First-principles data

crystal, space group, theory, result
KSmP2S6, P21, r²SCAN, average on-site IFC (K) 25 N/m; average on-site IFC (Sm) 117 N/m; average on-site IFC (P) 391 N/m; average on-site IFC (S) 150 N/m
tetradymite Bi2Te2S, -, r²SCAN+rVV10, average on-site IFC (Bi) 84 N/m; average on-site IFC (Te) 82 N/m; average on-site IFC (S) 52 N/m
MnAlIrO6, P-31c, r²SCAN+U, average on-site IFC (Mn) 268 N/m; average on-site IFC (Al) 279 N/m; average on-site IFC (Ir) 697 N/m; average on-site IFC (O) 232 N/m
V8C7, P4332, r²SCAN, average on-site IFC (V) 287 N/m; average on-site IFC (C) 293 N/m
ZnV2Te2O10, P-1, r²SCAN, average on-site IFC (Zn) 115 N/m; average on-site IFC (V) 564 N/m; average on-site IFC (Te) 392 N/m; average on-site IFC (O) 228 N/m
PtIn6Si2O9, Fm-3m, r²SCAN, average on-site IFC (Pt) 302 N/m; average on-site IFC (In) 160 N/m; average on-site IFC (Si) 668 N/m; average on-site IFC (O) 235 N/m
Nd2SiO5, P2_1/c, r²SCAN, average on-site IFC (Nd) 217 N/m; average on-site IFC (Si) 740 N/m; average on-site IFC (O) 249 N/m
Nb4CoS8, P6_3/mmc, r²SCAN, average on-site IFC (Co) 91 N/m; average on-site IFC (Nb) 276 N/m; average on-site IFC (S) 177 N/m
Mn2Ba3O6, I4/mmm, r²SCAN+U, average on-site IFC (Ba) 111 N/m; average on-site IFC (Mn) 237 N/m; average on-site IFC (O) 100 N/m
C6H12MnN8O4, P-1, r²SCAN+rVV10, average on-site IFC (Mn) 159 N/m; average on-site IFC (C) 814 N/m; average on-site IFC (O) 418 N/m; average on-site IFC (N) 718 N/m; average on-site IFC (H) 230 N/m
CaNiIn2, Cmcm, r²SCAN, average on-site IFC (Ca) 61 N/m; average on-site IFC (Ni) 80 N/m; average on-site IFC (In) 89 N/m
Al2FeB2, P4/mbm, r²SCAN, average on-site IFC (Fe) 210 N/m; average on-site IFC (Al) 173 N/m; average on-site IFC (B) 232 N/m
BeMgTe2, Pmn2_1, r²SCAN+rVV10, average on-site IFC (Mg) 89 N/m; average on-site IFC (Be) 89 N/m; average on-site IFC (Te) 115 N/m
Li2O2, P-6m2, r²SCAN, average on-site IFC (Li) 76 N/m; average on-site IFC (O) 195 N/m
RbSr4B3O9, Ama2, r²SCAN, average on-site IFC (Rb) 54 N/m; average on-site IFC (Sr) 132 N/m; average on-site IFC (B) 598 N/m; average on-site IFC (O) 280 N/m
KHgC2N2I, Cmcm, r²SCAN+rVV10, average on-site IFC (K) 24 N/m; average on-site IFC (Hg) 175 N/m; average on-site IFC (C) 731 N/m; average on-site IFC (N) 634 N/m; average on-site IFC (I) 34 N/m
CuErS2, Pnma, r²SCAN, average on-site IFC (Er) 136 N/m; average on-site IFC (Cu) 50 N/m; average on-site IFC (S) 127 N/m
In2CaAs2, R-3m, r²SCAN+rVV10, average on-site IFC (Ca) 64 N/m; average on-site IFC (In) 112 N/m; average on-site IFC (As) 116 N/m
MnZn2AgSe4, I-42m, r²SCAN, average on-site IFC (Ag) 60 N/m; average on-site IFC (Zn) 89 N/m; average on-site IFC (Mn) 117 N/m; average on-site IFC (Se) 117 N/m
Sr2FeRuO6, C2/m, r²SCAN+U, average on-site IFC (Sr) 99 N/m; average on-site IFC (Fe) 217 N/m; average on-site IFC (Ru) 548 N/m; average on-site IFC (O) 174 N/m
Cr3Si-type SnMo3, -, r²SCAN, average on-site IFC (Mo) 202 N/m; average on-site IFC (Sn) 237 N/m
La2Te4O11, C2/c, r²SCAN, average on-site IFC (La) 185 N/m; average on-site IFC (Te) 473 N/m; average on-site IFC (O) 192 N/m
hexagonal BaBr2, -, r²SCAN+rVV10, average on-site IFC (Ba) 62 N/m; average on-site IFC (Br) 45 N/m
Mg3Se2S, Cc, r²SCAN+rVV10, average on-site IFC (Mg) 104 N/m; average on-site IFC (Se) 116 N/m; average on-site IFC (S) 123 N/m